We ran LDA on Sn3SiC4 [P-43m] (+1.6% biaxial strain in the (001) plane) and found that its theoretical lowest direct band-gap energy E_dir is 1.681 eV.